First-principles data

1. cubic Ta2MoRh (space group Fm-3m, No. 225): PBEsol+SOC intrinsic resistivity at 300 K 35.0 μΩ cm
2. CaAg2 (space group Imma): r2SCAN intrinsic resistivity at 300 K 7.7 μΩ cm
3. tetragonal CoPdP (space group P4/nmm, No. 129): r2SCAN intrinsic resistivity at 300 K 24.0 μΩ cm
4. tetragonal ScMn2Al5 (space group I4/mmm, No. 139): PBEsol intrinsic resistivity at 300 K 22.0 μΩ cm
5. Heusler Au2HfIn: PBEsol+SOC intrinsic resistivity at 300 K 22.0 μΩ cm
6. cubic perovskite strontium ferrate(IV) (space group Pm-3m, No. 221): PBEsol intrinsic resistivity at 300 K 21.0 μΩ cm [lab value: resistivity 1000 μΩ cm (cubic perovskite, 298 K)]
7. rhombohedral Hf2V3Co (space group R-3m, No. 166): r2SCAN intrinsic resistivity at 300 K 35.0 μΩ cm
8. Rh2GeAs (space group Pmc21): r2SCAN intrinsic resistivity at 300 K 23.0 μΩ cm
9. Hf6NiGa2 (space group P-62m): PBEsol+SOC intrinsic resistivity at 300 K 86.0 μΩ cm
10. TiW7 (space group P4/mmm): PBEsol+SOC intrinsic resistivity at 300 K 5.7 μΩ cm
11. tetragonal HfTiN2 (space group I41/amd, No. 141): PBEsol+SOC intrinsic resistivity at 300 K 21.0 μΩ cm
12. ScCu2Al (space group Fm-3m): r2SCAN intrinsic resistivity at 300 K 14.0 μΩ cm
13. orthorhombic SrNi2P4 (space group Fddd, No. 70): r2SCAN intrinsic resistivity at 300 K 42.0 μΩ cm
14. tetragonal CaMgAu5 (space group I-4m2, No. 119): PBEsol+SOC intrinsic resistivity at 300 K 18.0 μΩ cm
15. tetragonal La5BiTe4 (space group I4/mmm, No. 139): r2SCAN intrinsic resistivity at 300 K 31.0 μΩ cm
16. tetragonal La3Ni2B2N3 (space group I4/mmm, No. 139): r2SCAN intrinsic resistivity at 300 K 28.0 μΩ cm
17. tetragonal ThNiSi (space group I41md, No. 109): r2SCAN intrinsic resistivity at 300 K 79.0 μΩ cm
18. fluorite-type AuIn2: PBEsol+SOC intrinsic resistivity at 300 K 8.6 μΩ cm [lab value: resistivity 6.3 μΩ cm (273 K)]
19. TmCuAl (space group P-62m): r2SCAN intrinsic resistivity at 300 K 27.0 μΩ cm
20. tetragonal Pr2Ni2In (space group P4/mbm, No. 127): r2SCAN intrinsic resistivity at 300 K 49.0 μΩ cm
21. tetragonal TiW3 (space group P4/mmm, No. 123): r2SCAN intrinsic resistivity at 300 K 9.5 μΩ cm
22. orthorhombic LaAg2 (space group Imma, No. 74): r2SCAN intrinsic resistivity at 300 K 45.0 μΩ cm
23. Ca2Pt3Si (space group R-3m): PBEsol+SOC intrinsic resistivity at 300 K 28.0 μΩ cm
24. Hf2NbC3 (space group P-3m1): PBEsol+SOC intrinsic resistivity at 300 K 22.0 μΩ cm
25. Nb3Ru (space group Pm-3n): r2SCAN intrinsic resistivity at 300 K 28.0 μΩ cm
26. V2B3 (space group Cmcm): r2SCAN intrinsic resistivity at 300 K 13.0 μΩ cm
27. orthorhombic Ni2GeSi (space group Pmn21, No. 31): r2SCAN intrinsic resistivity at 300 K 11.0 μΩ cm
28. cubic Cu2HfIn (space group Fm-3m, No. 225): r2SCAN intrinsic resistivity at 300 K 13.0 μΩ cm
29. Heusler Rh2MnSn (space group Fm-3m): PBEsol intrinsic resistivity at 300 K 14.0 μΩ cm
30. cubic LaMgPt4 (space group F-43m, No. 216): r2SCAN intrinsic resistivity at 300 K 33.0 μΩ cm
31. YNi3Al9 (space group R32): r2SCAN intrinsic resistivity at 300 K 12.0 μΩ cm
32. cubic Pt7Cu (space group Fm-3m, No. 225): PBEsol+SOC intrinsic resistivity at 300 K 12.0 μΩ cm